According to HSE03, V substituting for W (site 1 of 2) in W3Mo3Al2 in Pmm2 (1 in 12) has a density of states within about 0.4 eV of the Fermi level of 0.350 states/eV per atom. According to r2SCAN, the (11-20) surface of FeCo7 in P-6m2 (6.1 Å film) has a work function of 4.35 eV. According to SOGGA11, a neutral Y-on-Zn antisite in YRuZn4 in F-43m (24-atom cell) has a density of states within about 0.4 eV of the Fermi level of 0.440 states/eV per atom. At the r2SCAN level, the (110) facet of Ge₂SnTe₄ in C2/m (film thickness 3.9 Å) (remark: doubtful) shows a density of states within about 0.2 eV of the Fermi level of 0.493 states/eV per atom. At the PBEsol+SOC level, lithium on the silicon site (site 1 of 2) in orthorhombic FeSi₂ (1 out of 16) (remark: doubtful: the moment doesn't fit the electron count, so bands are partly filled on this k-mesh) shows a net spin moment of the cell of 1.406 μB, a largest spin moment on one atom of 0.775 μB and a largest orbital moment on one atom, in size of 0.042 μB. According to HSE06, WReS4 in Pmmn (remark: doubtful: it includes the strain energy of another functional's geometry) has a formation energy of -0.59 eV per atom. At the HISS level, the (110) facet of Ta₅Mn₄Fe in P4/mmm (film thickness 6.4 Å) (remark: doubtful: the cells may be in different spin or electronic states, so their differences needn't come from the stated change) shows a work function of 4.54 eV. According to r2SCAN, zinc on the aluminum site (next to 4 Co and 4 Ti) in TiTaCo₂Al₄ in P4mm (12.5% Zn-doped) has a density of states within about 0.4 eV of the Fermi level of 0.635 states/eV per atom. According to PBEsol, As substituting for O (next to 1 Sn) in Ruddlesden-Popper Ba2SnO4 in I4/mmm (1 in 20) has a net spin moment of the cell of 1 μB and a largest spin moment on one atom of 0.410 μB. At the SevenNet-0 (machine-learned potential) level, the (101) facet of Ti₄Ru₅Al in P4/mmm (film thickness 8.9 Å) shows a surface energy of 2.39 J/m². According to HSE06, the (101̄1) facet of CoNi in P3̄m1 (film thickness 8.2 Å) (remark: doubtful: the cells may be in different spin or electronic states, so their differences needn't come from the stated change) has a density of states within about 0.2 eV of the Fermi level of 0.224 states/eV per atom, a spin polarisation near the Fermi level of -5.46 % and a largest spin moment on one atom of 2.199 μB. At the HSEsol level, In₄Ga₄PSb₇ in Pm shows a theoretical widest gap near the Fermi level of 0.280 eV and a theoretical gap between filled and empty levels of 0.280 eV.